Computed values

Task: estimate the GGA-PBEsol result for the (010) surface plane of PtPdSi$_2$ (space group Pmc2$_1$, no. 26) (12.0 Å thick layer).
Answer: work function 4.82 eV

Task: estimate the SevenNet-l3i5 (machine-learned potential) result for Zn3SiO5 (space group P4/nmm).
Answer: volume 11.0 Å³/atom